First-principles data

Within r2SCAN on HSE06 geometries, B on C's site next to Be on Si's site in 4H-SiC [P63mc] (4H polytype, charge 0, spin 1/2, on the hexagonal site of Si and the quasi-cubic site of C, about Cs symmetry, nucleus: Si with 3 C at 1.87 to 1.90 Å and 1 B at 1.96 Å, 1.96 Å from the atom with the most spin, mean of 2 alike) (remark: this charge is never the stable one; probably depends on the cell's size; the isotropic part lacks core polarization) is found to have an isotropic ²⁹Si hyperfine coupling a of -0.86 MHz and an axial ²⁹Si hyperfine coupling b (A∥ = a + 2b) of -5.64 MHz. Within HSE06 ΔSCF on r2SCAN geometries, a sodium atom occupying an indium lattice site in ZB indium monophosphide (charge -2, atom: P with 3 In at 2.50 Å and 1 Na at 2.62 Å, 2.6 Å from the defect) (remark: such values missed their lab check, which had only other elements; one k-point can split like atoms by about 0.3 eV) is found to have a core-level P 2p binding-energy shift (relative to the perfect crystal) of -1.21 eV. Within PBEsol ΔSCF on r2SCAN+rVV10 geometries, a Sb atom (in H2Sb; bonded to 2 H, and to 3 Cu of the surface) of reacted SbH3 (split into H2Sb (on Cu) and H (on Cu)) on bare (111)-oriented copper surface (adsorbed at a surface density of 1.14 × 10¹⁴ per cm²) (remark: not checked against measurements; other products may be lower) is found to have a core-level Sb 3d5/2 binding-energy shift (relative to Sb bonded to 3 H in gaseous SbH3, after adding the adsorbate-free surface's work function) of -2.46 eV. Within HSE06 on r2SCAN geometries, a Ga atom (with a share of the trapped electrons; neighbours O at 1.90, 1.91, 2.07 and 2.12 Å; nearest metal Ga at 2.60 Å; 1.85 Å from the defect) at an O vacancy holding one H (charge -1; as H on metal; the missing O was bonded to 1 In and 2 Ga; nearest metals Ga at 1.8 Å, Ga at 2.0 Å, In at 2.4 Å, Ga at 2.8 Å and In at 3.1 Å) in amorphous In-Ga-O with In:Ga = 2:1 (remark: such values missed their lab check; a learned potential made the glass; it may ionize in a larger cell; metals trap two of the electrons, and in HSE06 such forms are almost never as stable as charge +1) is found to have a quadrupole coupling C_Q of ⁷¹Ga of -22.1 MHz and a field-gradient asymmetry η of 0.38. Within HSE06 on r2SCAN geometries, an H atom (neighbours Zn at 1.64 Å (which has 3 O), Ga at 1.76 Å (4 O); nearest O at 2.29 and 2.39 Å) at an O vacancy with one H 2.2 Å away (charge -1; as H on metal; the missing O was bonded to 2 Ga and 1 Zn; the metals nearest to the vacant site are Ga at 1.4 Å, Ga at 1.6 Å, Zn at 2.4 Å, Ga at 2.7 Å and Zn at 3.1 Å) in amorphous Ga-Zn-O with Ga:Zn = 5:1 (remark: such values missed their lab check, which had only other elements; a learned potential made the glass; metals trap two of the electrons) is found to have a quadrupole coupling C_Q of ²H of 0.087 MHz and a field-gradient asymmetry η of 0.13. An interstitial zinc atom in cubic diindium trioxide (charge state +2) was studied in HSE06 (partly with r2SCAN force constants) + T-matrix (remark: not checked against measurements; the defect's scattering is probably a little low; a charged defect's resonance can depend on the cell's size), where its lowest resonant phonon-scattering frequency (sharp or broad, from the scattering phase shifts) equals 2.1 THz. Within DFT (r2SCAN), cation-codoped polar orthorhombic ZrO$_2$ containing Ge (3.12% of cation sites) and Sn (3.12% of cation sites) (zero pressure, one Zr$_{30}$GeSnO$_{64}$ SQS) (remark: not checked against measurements) is found to have a lattice constant a of 5.309 Å, a lattice constant b of 5.061 Å and a lattice constant c of 5.092 Å. Within DFT (LDA), cation-codoped polar orthorhombic Hf$_{0.5}$Zr$_{0.5}$O$_2$ containing Ba (3.12% of cation sites) and W (3.12% of cation sites) (zero pressure, one Hf$_{15}$Zr$_{15}$BaWO$_{64}$ SQS) (remark: not checked against measurements) is found to have a mean optical permittivity of 5.41. Within LAK on r2SCAN geometries, a Ga atom (bonded to 4 O; 3.99 Å from the defect) at an O vacancy holding one H (charge +1; as H on metal; the missing O was bonded to 3 Ga; nearest metals Ga at 1.9 Å, Ga at 2.4 Å, Ga at 2.8 Å, Zn at 2.9 Å and Zn at 3.4 Å) in amorphous Ga-Zn-O with Ga:Zn = 1:1 (remark: such values missed their lab check; a learned potential made the glass) is found to have a quadrupole coupling C_Q of ⁷¹Ga of 15.0 MHz. Within harmonic transition-state theory on r2SCAN+rVV10//rev-vdW-DF2, acac ligand detachment from Ir(acac)3* to give Ir(acac)2* + acac* on Ir(211) with H preadsorbed at 5.5 × 10¹⁴ atoms/cm² (1.82 nm² cell, acac: acetylacetonate) (remark: the same calculation in rev-vdW-DF2 missed its lab check on clean surfaces' barriers; any barrier to entering the layer is left out; DFT didn't follow the whole path; may be too fast, as any rise to the separated fragments isn't counted) is found to have a log10 of the reaction probability per collision from the gas (300 °C, if the layer doesn't block it) of 0.0. A carbon atom occupying an oxygen lattice site adjacent to a calcium atom occupying an aluminum lattice site in α-aluminum(III) oxide (ground-state configuration in each charge state) was studied in DFT (r2SCAN) (remark: the pair may not be bound; not checked against measurements), where its transition level above valence band (-1/-2) equals 3.95 eV, its pressure coefficient of the transition level's height above the valence band (-1/-2) equals 17 meV/GPa and its pressure coefficient of the transition level's depth below the conduction band (-1/-2) equals 33 meV/GPa. the decomposition of surface-bound RhCl(PF3)2 to surface-bound Rh(PF3)2 and Cl on Rh(211) already carrying 5.6 Cl adatoms per nm² (cell cross-section 1.78 nm^2) was studied in harmonic transition-state theory on RPBE//rev-vdW-DF2 (remark: a bond is so stretched that an adsorbate may be little more than its pieces; an adsorbed state may be short-lived; it may split as it lands; the saddle has no imaginary mode on a rigid slab; may be too fast, as any rise to the separated fragments isn't counted), where its log10 of the forward rate constant in s⁻¹ (200 °C) equals 10.9, its log10 of the forward rate constant in s⁻¹ (300 °C) equals 11.2 and its log10 of the forward rate constant in s⁻¹ (400 °C) equals 11.4.